β-silicon nitride, C at the Si position neighboring C at the Si position, net spin 0 μB at charge 0 and 1 μB at charge -1, in a metastable form at charge 0 by DD-r2SCAN (remark: one charge is never the lowest (negative U); the pair isn't bound at some charges; such values missed their lab check) -> spectral width of the emission at T = 0 K (e⁻ capture, initial q = 0) 0.66 eV, emission bandwidth at 0 K for hole capture by a center of charge -1 0.74 eV
ordered Hf₀.₅Zr₀.₅O₂ in Pc, N at the O position, on the O site with 2 Hf + 1 Zr neighbours at a mean 2.11 Å, net spin 1 μB at charge 0 and 0 μB at charge -1, in a metastable form at charge -1 by DD-r2SCAN (remark: one charge is never the lowest (negative U); the host also self-traps holes; such values missed their lab check) -> emission bandwidth at 0 K for hole capture by a center of charge -1 0.55 eV
rutile SnO2 in P42/mnm, Ni on Sn's site, net spin 3 μB at charge -1 and 2 μB at charge -2 by HSE06 (remark: the spin is unsure; such values missed their lab check) -> emission bandwidth at 0 K for hole capture by a center of charge -2 0.51 eV
rutile titania in P4₂/mnm, Ir at the Ti position, net spin 2 μB at charge +3 and 3 μB at charge +2 by HISS (remark: the spin is unsure; depends on the cell's size; such values missed their lab check) -> spectral width of the emission at T = 0 K (e⁻ capture, initial q = +3) 0.49 eV
monoclinic hafnium dioxide in P2₁/c, C at the O position neighboring Si at the Hf position, on the O site with 4 Hf neighbours at a mean 2.20 Å, net spin 0 μB at charge +2 and 1 μB at charge +1, in a metastable form at charge +2 by HISS (remark: it has rearranged away from the named sites; one charge is never the lowest (negative U); the host also self-traps holes; such values missed their lab check) -> emission bandwidth at 0 K for hole capture by a center of charge +1 0.57 eV
hexagonal lanthanum(III) oxide in P-3m1, Cr at the La position, net spin 4 μB at charge -1 and 5 μB at charge -2, in a metastable form at charge -1 by HISS (remark: one charge is never the lowest (negative U); the spin is unsure; the host also self-traps holes; such values missed their lab check) -> emission bandwidth at 0 K for hole capture by a center of charge -2 0.50 eV
zincblende indium(III) phosphide, Cu at the In position, net spin 1 μB at charge -1 and 0 μB at charge -2 by HSE06 (remark: such values missed their lab check) -> spectral width of the emission at T = 0 K (e⁻ capture, initial q = -1) 0.12 eV, emission bandwidth at 0 K for hole capture by a center of charge -2 0.11 eV
β-Ga2O3 in C2/m, Be on Ga's site, on the Ga site with 4 O neighbours at a mean 1.84 Å, net spin 1 μB at charge 0 and 0 μB at charge -1 by HISS (remark: such values missed their lab check) -> spectral width of the emission at T = 0 K (e⁻ capture, initial q = 0) 0.62 eV
alpha-quartz silicon dioxide, interstitial B, net spin 0 μB at charge +1 and 1 μB at charge 0, in a metastable form at charge +1 by HISS (remark: one charge is never the lowest (negative U); such values missed their lab check) -> spectral width of the emission at T = 0 K (e⁻ capture, initial q = +1) 0.64 eV, emission bandwidth at 0 K for hole capture by a center of charge 0 0.62 eV
monoclinic zirconium oxide, Pd at the Zr position, net spin 1 μB at charge +1 and 0 μB at charge 0 by DD-r2SCAN (remark: the same atoms are lower as another defect; such values missed their lab check) -> spectral width of the emission at T = 0 K (e⁻ capture, initial q = +1) 0.51 eV
wurtzite aluminum nitride in P6₃mc, Re at the Al position, net spin 2 μB at charge +2 and 1 μB at charge +1 by r2SCAN (remark: such values missed their lab check) -> spectral width of the emission at T = 0 K (e⁻ capture, initial q = +2) 0.44 eV, emission bandwidth at 0 K for hole capture by a center of charge +1 0.45 eV
diamond (carbon), substitutional Pt, net spin 3 μB at charge -1 and 2 μB at charge -2 by HSE06 (remark: such values missed their lab check) -> emission bandwidth at 0 K for hole capture by a center of charge -2 0.18 eV
hexagonal gallium(III) nitride, Ca at the Ga position neighboring a Ga vacancy, net spin 2 μB at charge -2 and 1 μB at charge -3 by HISS (remark: one charge is never the lowest (negative U); the pair isn't bound at some charges; such values missed their lab check) -> spectral width of the emission at T = 0 K (e⁻ capture, initial q = -2) 0.45 eV, emission bandwidth at 0 K for hole capture by a center of charge -3 0.43 eV
ZB gallium(III) arsenide, interstitial Au, net spin 1 μB at charge 0 and 0 μB at charge -1, in a metastable form at charge -1 by HISS (remark: one charge is never the lowest (negative U); such values missed their lab check) -> emission bandwidth at 0 K for hole capture by a center of charge -1 0.12 eV
3C-gallium(III) phosphide, Mn at the Ga position, net spin 4 μB at charge 0 and 5 μB at charge -1 by r2SCAN (remark: such values missed their lab check) -> spectral width of the emission at T = 0 K (e⁻ capture, initial q = 0) 0.12 eV, emission bandwidth at 0 K for hole capture by a center of charge -1 0.10 eV
corundum (aluminium oxide), interstitial Cu, net spin 2 μB at charge +3 and 1 μB at charge +2 by DD-r2SCAN (remark: such values missed their lab check) -> spectral width of the emission at T = 0 K (e⁻ capture, initial q = +3) 0.82 eV
zincblende Si₀.₅Ge₀.₅ in F-43m, Ga at the Si position neighboring interstitial H, an ordered alloy, net spin 1 μB at charge -1 and 0 μB at charge -2, in a metastable form at charge -1 by DD-r2SCAN (remark: one charge is never the lowest (negative U); the pair isn't bound at some charges; depends on the cell's size; such values missed their lab check) -> spectral width of the emission at T = 0 K (e⁻ capture, initial q = -1) 0.11 eV, emission bandwidth at 0 K for hole capture by a center of charge -2 0.09 eV
diamond cubic silicon in Fd-3m, substitutional Bi neighboring interstitial N, net spin 1 μB at charge +1 and 0 μB at charge 0 by r2SCAN (remark: such values missed their lab check) -> spectral width of the emission at T = 0 K (e⁻ capture, initial q = +1) 0.13 eV
4H-SiC in P63mc, C on Si's site next to Cl on C's site, on the hexagonal site of C and the quasi-cubic site of Si, net spin 1 μB at charge +2 and 0 μB at charge +1, in a metastable form at charge +2 by HISS (remark: such values missed their lab check) -> spectral width of the emission at T = 0 K (e⁻ capture, initial q = +2) 0.37 eV, emission bandwidth at 0 K for hole capture by a center of charge +1 0.62 eV
CuAu-I ordered InGaAs2 in P-4m2, Cu on Ga's site, net spin 1 μB at charge -1 and 0 μB at charge -2 by HSE06 (remark: such values missed their lab check) -> emission bandwidth at 0 K for hole capture by a center of charge -2 0.09 eV
cubic Y2O3 in Ia-3, vacancy of Y, on the Y site with 6 O neighbours at a mean 2.28 Å, net spin 1 μB at charge 0 and 0 μB at charge -1 by HISS (remark: one charge is never the lowest (negative U); such values missed their lab check) -> spectral width of the emission at T = 0 K (e⁻ capture, initial q = 0) 0.64 eV